At the ωB97M(2) with measured sublimation enthalpies level, the reaction Co(CO)3(NO)(g) + 5/2 H2(g) → Co(s) + 3 CO(g) + NH3(g) + H2O(g) (remark: the same calculation in ωB97M-V missed its lab check) shows a ΔH<sub>rxn</sub>(298 K) of 0.34 eV. According to HSE06 ΔSCF on r2SCAN+rVV10 geometries, an O atom (in CO2; bonded to C, and to Si of the surface; accepting an H bond from O) of reacted CO2 (turned into C2H3O2 (with CH3 from the slab, on Si)) on (101)-oriented α-cristobalite SiO<sub>2</sub> with surface concentrations of 2.4 × 10¹⁴ OSi(CH3)3/cm² and 2.4 × 10¹⁴ OH/cm² (coverage 0.61 per nm²) (remark: not checked against measurements; one of several forms of this termination; other products may be lower) has a chemical shift ΔE<sub>b</sub> of the oxygen 1s binding energy relative to oxygen bonded to carbon in CO<sub>2</sub> vapour of -3.41 eV. According to r2SCAN+rVV10 with PBEsol's Born charges and ε∞, anatase-phase TiO<sub>2</sub> with 1 Ti replaced by Ba and 2 O replaced by F in a cell of 8 formula units (lowest arrangement found, stress-free, space group P-42m, the ideal anatase cell's axes a ≤ b, single domain at 0 K and fixed strain) (remark: this method missed its lab check) has a ΔD/(ε<sub>0</sub> ΔE) along b between E = ±1 MV/cm of 46.7, a field-induced polarization along b at 1 MV/cm of 4.05 μC/cm² and a b-axis energy storage density (ESD) at 1 MV/cm of 2.01 J/cm³. At the rev-vdW-DF2//r2SCAN+rVV10 level, the etch step *WO + *O → WO2(g) (the W is an adatom, and takes O from the terrace) on W(110) with 0.9 O per nm² on its terrace (1.13 nm² cell) (remark: not checked against measurements) shows a reaction energy including product desorption of 5.94 eV, a ΔE to the adsorbed final state, prior to desorption of -0.02 eV, an E<sub>des</sub> of the gaseous product of 5.96 eV, an energy of reaction forming the adsorbed product, lowest-energy structure found of -0.45 eV and an energy to desorb the gaseous product from its lowest-energy adsorbed form found of 6.39 eV. At the ωB97X-D3(BJ) level, gaseous Rh(C5Me5)(C2H4)⁺ (doublet, cation of: (ethylene)(pentamethylcyclopentadienyl)rhodium) shows a zero point energy (ZPE) of 7.566 eV. At the HISS + one-dimensional multiphonon theory with HSE06 coupling level, N on O's site in InGaZnO4 [P2/m] (with its cations ordered, on the O site with 2 Ga + 2 Zn neighbours at a mean 2.03 Å, net spin 1 μB at charge 0 and 0 μB at charge -1) (remark: other routes probably dominate; near or past the s-wave limit, so it only shows fast capture; depends on where the coupling is taken; such values missed their lab check badly, and real capture can be far faster) shows a direct multiphonon hole capture cross-section at room temperature, charge state -1 of 3.9e-20 cm². According to hybrid DFT (HSE06), an oxygen divacancy (VO–VO) in cubic Y<sub>2</sub>O<sub>3</sub> (charge -1, spin 1/2, about C2 symmetry) has a total spin population on the O atoms of 0.29 electrons and a total spin population on the Y atoms of 0.71 electrons. According to DFT-PBEsol, the band of the antisymmetric Al-N stretch of NH bonded to three Al (mixed with the skeletal bend at NH bonded to three Al; one mode per cell) at the reacting site after the step N-H* + Hf(NEtMe)4 → N-Hf(NEtMe)3* + HNEtMe on (NH<sub>2</sub> + H)/AlN(10-10) at full coverage (one NH<sub>2</sub> atop each surface Al, one H atop each surface N) (0.9 nm² cell) (remark: not checked against measurements; the product may have lower forms) has a surface-normal component of the infrared intensity per cell of 2.5 km/mol. According to scalar-relativistic ωB97M-V, the strontium–ruthenium neutral-atom pair in isolation (lowest electronic state found, relative to the separate atoms) (remark: not checked against measurements) has an interaction energy ΔE<sub>int</sub> at 1.4 Å of 26.15 eV, an interaction energy ΔE<sub>int</sub> at 1.5 Å of 15.25 eV, an interaction energy ΔE<sub>int</sub> at 1.6 Å of 8.461 eV, an interaction energy ΔE<sub>int</sub> at 1.8 Å of 2.056 eV, an interaction energy ΔE<sub>int</sub> at 2 Å of 0.076 eV and an interaction energy ΔE<sub>int</sub> at 2.2 Å of -0.569 eV. According to HSE06 on r2SCAN geometries, an O atom (bonded to 1 In and 3 Zn at 1.91 to 2.32 Å) in amorphous oxide of In and Zn in the atomic ratio 1:1 (defect-free, quenched sample 1) (remark: such values missed their lab check; a learned potential made the glass) has an oxygen-17 quadrupolar coupling C_Q of 3.70 MHz. At the r2SCAN+rVV10 level, ordinary Si–Si bond in the vicinity of the Si(001)/SiO<sub>2</sub> interface (0.2 Å into the amorphous SiO2 from interface 2, total charge 0, reaction: Si-Si + H2 → Si-H + H-Si) (remark: one path at one site in one model; not checked against measurements) shows a reaction energy of 0.27 eV. According to PBEsol + Boltzmann transport with a constant mean free path, Ru<sub>2</sub>Sc [P6<sub>3</sub>/mmc] (r2SCAN structure) (remark: not checked against measurements) has an orbital MR (B ⊥ I, Bλ = 100 T nm, three-axis average) of 2.0 %, an orbital MR (B ⊥ I, Bλ = 1000 T nm, three-axis average) of 51 %, a relative resistivity change from orbital motion in a longitudinal magnetic field, averaged over three axes at Bℓ = 100 T nm of 0.91 % and a relative resistivity change from orbital motion in a longitudinal magnetic field, averaged over three axes at Bℓ = 1000 T nm of 17 %. At the rev-vdW-DF2//r2SCAN+rVV10 level, the ligand transfer F* + In(CH3)3 → CH3* + InF(CH3)2, which hands CH3 to a top La atom (originally bonded to 9 F) on LaF<sub>3</sub>(0001) surface (1.33 nm² cell) (remark: not checked against measurements) shows a ΔE<sub>ads</sub> before reaction (negative if bound) of -0.79 eV and a reaction energy at infinite separation of both reactants and products of 1.62 eV. According to r2SCAN+rVV10, a free-standing (100) film of 8 cation layers cut from tetragonal (P42/nmc) ZrO2 (indexed on a 3.6 × 3.6 × 5.2 Å cell, at +1.5% biaxial strain, bare) (remark: not checked against measurements; it may have no barrier to the lower form; only metastable) has a mean cation–anion bond length in cation layer 1 (numbered from the surface, average of the two faces) of 2.112 Å, a mean cation–anion bond length in cation layer 2 (numbered from the surface, average of the two faces) of 2.146 Å, a mean cation–anion bond length in cation layer 3 (numbered from the surface, average of the two faces) of 2.174 Å and a mean cation–anion bond length in cation layer 4 (numbered from the surface, average of the two faces) of 2.152 Å. According to HSE06-D3(BJ)//r2SCAN+rVV10, the reaction GeH3* → GeH2* + H* (decomposition of an adsorbed fragment; the group's H moves to a surface Ge atom that is three or more bonds from its site, and its Ge atom bonds to a surface Ge atom that is two bonds from its site) at the two atoms of one dimer (Ge-GeH3 and Ge-H) on Ge monolayer on Si(001)-(2×1), bare except at the reaction site (2.36 nm² cell) (remark: not checked against measurements) has a reaction energy to the product, at the best site found of -0.46 eV. According to rev-vdW-DF2, the bond scission of adsorbed CH<sub>3</sub>C(O)NCH that gives CH<sub>3</sub>C(O)NC* and H* on ruthenium (10-15) (remark: not checked against measurements) has a surface reaction energy ΔE, each adsorbate in its own cell of -0.47 eV. At the harmonic transition-state theory on RPBE//rev-vdW-DF2 level, the conversion of adsorbed CH<sub>3</sub>C(CH)NC(CH<sub>3</sub>)NC(CH<sub>2</sub>)CH<sub>2</sub> and adsorbed oxygen into adsorbed CH<sub>3</sub>C(C)NC(CH<sub>3</sub>)NC(CH<sub>2</sub>)CH<sub>2</sub> and adsorbed OH on Cu(111) shows a log₁₀(k<sub>1</sub>/s⁻¹), forward step, per site with θ = 1 for each adsorbed reactant, T = 200 °C of -1.4, a log₁₀(k<sub>1</sub>/s⁻¹), forward step, per site with θ = 1 for each adsorbed reactant, T = 300 °C of 1.2, a log₁₀(k<sub>1</sub>/s⁻¹), forward step, per site with θ = 1 for each adsorbed reactant, T = 400 °C of 3.0 and a log₁₀(k_−1/s⁻¹), reverse step, per site with θ = 1 for each reacting adsorbate, T = 300 °C of 6.2. According to optB88-vdW//rev-vdW-DF2, the reaction Si2H6* + Cl* → SiH3SiH2* + HCl* on Si-terminated TaSi2(10-12) (remark: not checked against measurements; an adsorbate has partly split) has a surface reaction energy ΔE, each adsorbate in its own cell of 1.12 eV. At the ωB97M-V//ωB97X-D3(BJ) level, the gas-phase reaction RuCp2 + Si(NH2)4 → Ru(NHSi(NH2)3)Cp + CpH (second reactant: a molecular model of an amino group; surface modeled: silicon nitride) (remark: not checked against measurements; the saddle lies below the separated products; another of the model's groups binds in the highest saddle, which may lie too low) shows an enthalpy of the singlet transition state relative to the separated reactants at 298 K of 196.2 kJ/mol. At the r2SCAN with spin–orbit coupling level, InRhLa [P-62m] (r2SCAN structure) shows an average Fermi velocity of 3.65 ×10⁵ m/s. At the r2SCAN-D4//ωB97X-D3(BJ) level, the reaction GeH<sub>3</sub>I(g) + e⁻ → GeH<sub>3</sub>(g) + I⁻(g) (remark: not checked against measurements) shows a thermodynamic energy threshold E<sub>thr</sub> at 0 K of -0.22 eV. According to r2SCAN with a full core hole, an O atom (of a hydroxyl; neighbours Zn at 2.16 Å (which has 5 O), In at 2.20 Å (6 O), In at 2.26 Å (6 O); H at 0.977 Å; 0.98 Å from the defect) at interstitial H (charge +1; as a hydroxyl; nearest metals Zn at 2.5 Å, Zn at 2.5 Å, In at 2.6 Å, Zn at 2.7 Å and In at 2.7 Å) in amorphous In-Ga-Zn oxide (In:Ga:Zn = 1:1:4) (remark: such values missed their lab check; a learned potential made the glass; includes a lasting rearrangement of the glass) has an O K-edge absorption onset shift relative to the same atom without the defect of 1.79 eV and a defect-induced shift of the same atom's O K-edge absorption centroid of 1.04 eV. At the transition-state theory on rev-vdW-DF2//r2SCAN+rVV10 level, phenylphosphonic acid adsorbed on OH-terminated amorphous Al<sub>2</sub>O<sub>3</sub> (7.2 OH nm⁻²) (1.11 nm² cell, gas at 10 Pa) (remark: not checked against measurements; includes a surface proton's move; one patch of a glass that a learned potential made; the slab has a lower form) shows a common logarithm of the fraction of sites occupied by the intact molecule at equilibrium at 250 °C, disregarding reactions of 0.0. At the HISS level, missing O atom near the interface of amorphous HfO<sub>2</sub> with amorphous In<sub>3</sub>GaZn<sub>2</sub>O<sub>8</sub> (3.9 Å into the amorphous In3GaZn2O8 from interface 2, at a site bonded to 4 In) (remark: one site in one model; one charge is only metastable; the glass itself may hold the carrier; the defect moves or rebonds away from this site; not converged with the cell's size; a lower structure may be missing; the same calculation in HSE06 missed its lab check) shows an ε(+2/0) − E<sub>VBM</sub>, a-In<sub>3</sub>GaZn<sub>2</sub>O<sub>8</sub> of 3.60 eV.